Relaxed structures from a DFT study of the reaction SiH3CH3* → SiH2CH3* + H* on Ni-terminated δ-Ni2Si(100) (axes b < a < c) precovered with 2.9 PF3 per nm²

They can include metastable forms and reference structures, such as a clean host or a free molecule. Learned potentials proposed many of the starting structures, and made any amorphous part.

A slab (F9Ni48P3Si24), relaxed in rev-vdW-DF2 with the first 32 atoms held:
84
Lattice="10.2355 0 0 -0.551 10.2207 0 0 0 22.5" pbc="T T F"
Ni 0.311 1.679 6
Ni 7.85 4.234 6
Ni 5.154 6.789 6
Ni 2.457 9.344 6
Ni 4.737 0.949 6.646
Ni 2.041 3.504 6.646
Ni 9.58 6.059 6.646
Ni 6.883 8.614 6.646
Si 9.008 0.055 6.872
Si 6.311 2.61 6.872
Si 3.615 5.165 6.872
Si 0.918 7.72 6.872
Si 2.542 1.332 7.232
Si -0.155 3.887 7.232
Si 7.384 6.443 7.232
Si 4.687 8.998 7.232
Ni 8.507 2.226 7.459
Ni 5.81 4.782 7.459
Ni 3.114 7.337 7.459
Ni 0.417 9.892 7.459
Ni 6.777 0.401 8.104
Ni 4.081 2.956 8.104
Ni 1.384 5.511 8.104
Ni 8.923 8.067 8.104
Ni 0.762 2.154 8.508
Ni 8.3 4.709 8.508
Ni 5.604 7.264 8.508
Ni 2.907 9.819 8.508
Ni 9.268 0.329 9.154
Ni 6.571 2.884 9.154
Ni 3.874 5.439 9.154
Ni 1.178 7.994 9.154
Si 4.995 1.225 9.312
Si 2.298 3.778 9.333
Si 9.84 6.33 9.329
Si 7.147 8.887 9.331
Si 6.06 5.045 9.723
Si 8.725 2.461 9.799
Si 3.347 7.574 9.788
Si 0.644 10.134 9.792
Ni 2.79 1.598 9.913
Ni 0.072 4.129 9.925
Ni 7.621 6.69 9.928
Ni 4.92 9.238 9.915
Ni 1.801 5.952 10.526
Ni 7.182 0.813 10.568
Ni 4.574 3.505 10.606
Ni 9.332 8.488 10.569
Ni 0.35 1.717 11.037
Ni 2.49 9.386 11.047
Ni 7.788 4.26 11.068
Ni 5.191 6.726 11.072
Ni 4.713 0.931 11.525
Ni 9.539 6.009 11.55
Ni 2.018 3.477 11.561
Ni 6.849 8.575 11.553
Si 6.247 2.553 12.141
Si 2.518 1.306 12.237
Ni 8.486 2.188 12.221
Si 3.556 5.096 12.194
Si 7.367 6.42 12.249
Ni 3.087 7.312 12.216
Si 0.852 7.643 12.157
Si 4.669 8.976 12.228
Ni 0.383 9.867 12.226
Si 8.371 10.188 12.23
Si -0.181 3.86 12.256
Ni 5.805 4.766 12.629
Ni 4.023 2.891 12.899
Ni 1.351 5.468 12.867
Ni 6.72 0.385 12.954
Ni 8.912 8.024 12.964
P 5.877 4.868 14.696
P 6.454 0.417 15.009
P 9.197 8.033 15.022
F 7.237 4.57 15.432
F 5.488 6.214 15.415
F 5.017 0.772 15.564
F 4.961 3.902 15.56
F 0.324 7.455 15.582
F 9.219 9.415 15.788
F 7.285 1.416 15.904
F 6.14 9.325 15.854
F 8.232 7.257 15.999
